First-principles data

Q: What does GGA-PBEsol give for the band of the scissor of CH2 bonded to C and Mo (one mode per cell) at the reacting site after the step O-MoCl4* + BEt3 → O-MoEtCl3* + BEt2Cl (earlier: MoCl5 binds at O-H and loses Cl as HCl) on α-cristobalite SiO<sub>2</sub>(101) with a single-silanol density of 4.9 nm⁻² (simulation cell of 1.6 nm²) (remark: not checked against measurements; the product may have lower forms)?
A: The per-cell infrared absorption intensity for light polarized normal to the surface is 4.8 km/mol.

Q: What does r²SCAN+rVV10 give for the band of the bend of GeH bonded to three Si (mixed with the bend of SiH bonded to four Si; 2 modes per cell) at the reacting site before the step H* + H* → H2(g) (at an adatom and the nearest rest atom (Si-H and Ge-H)) on otherwise clean Si(111)-2×2 with adatoms (1.5 nm² cell) (remark: not checked against measurements)?
A: The per-cell infrared absorption intensity for light polarized normal to the surface is 0.0 km/mol.